Computed values

DFT (r2SCAN) run on (101) Ti₃Mn₂In surface [P4/mmm], top layer a half layer of TiIn, then Ti finished: γ_surf = 2.15 J m⁻²
hybrid DFT (HSE06) run on C12H14O16Zn3 [P-1] finished: calculated monolayer bandgap Eg = 6.48 eV
DFT (r2SCAN) run on ordered Hf₀.₅Ti₀.₅O₂ [I4₁/a], neutral Hf-site vacancy, Hf-rich limit finished: formation enthalpy = 16.21 eV
hybrid DFT (HSE06) run on (11-20) SrAs surface [P-62m], top layer 2 Sr, then Sr and 6 As, from the bulk band edges finished: ionisation energy = 2.26 eV
DFT (r2SCAN) run on (111) ScNi surface [Pm-3m], top layer a half layer of Ni, then Sc finished: mean of the two principal surface stresses (tension positive) = 2.1 N/m
r2SCAN+rVV10 run on (110) NaCl-type ThSb surface, top layer a half layer of ThSb, then ThSb finished: outward displacement of the outermost Th atoms relative to the slab centre = -0.40 angstrom, outward displacement of the outermost Sb atoms relative to the slab centre = 0.16 angstrom
DFT (r2SCAN) run on (010) BaAl₂Si₂ surface [Cmcm], top layer Ba, then 2 Al finished: WF = 3.25 eV
r2SCAN with HSE06 band edges run on CaSc2TiO6 [R3], Li on Ca's site finished: (0/-1) thermodynamic transition level above the valence band edge = 1.02 eV, (0/-1) thermodynamic transition level below the conduction band edge = 4.19 eV